| formula | system | theory | remark | energy of the transition state less that on the clean surface, both relative to the gas [eV] |
|---|---|---|---|---|
| reaction MoCp(CO)2(NO)* → MoCp(CO)2* + NO* on Mo(110) precovered with 1.7 (Cp) per nm² | 1.75 nm² cell | optB88-vdW//rev-vdW-DF2 | the same calculation in rev-vdW-DF2 missed its lab check on clean surfaces' barriers; the barrier may be too high, as the path starts above the reactants' lowest state; the clean surface's value is doubtful | -0.02 |
| CO2* → CO* + O* step on an Ru(0001) surface pre-dosed with 9.8 CO per nm² | 1.02 nm² cell | optB88-vdW//rev-vdW-DF2 | the same calculation in rev-vdW-DF2 missed its lab check on clean surfaces' barriers; the barrier may be too high, as the path starts above the reactants' lowest state; it binds differently on the clean surface | 0.46 |
| the reaction Ir(EtCp)(cod)* → Ir(cyclo[C(CHCH3)CHCHCHCH])(cod)* + H* on Ir(111) precovered with 3.7 NH per nm² | 1.61 nm² cell, cod: 1,5-cyclooctadiene | RPBE//rev-vdW-DF2 | the search may have missed a lower arrangement of the layer; it binds differently on the clean surface | 0.50 |
| reaction Rh(C2H4)2(Cp)* → Rh(C2H4)(Cp)* + C2H4* on Rh(111) precovered with 3.8 NH per nm² | 1.57 nm² cell | RPBE//rev-vdW-DF2 | only an estimate, as no saddle converged | 0.01 |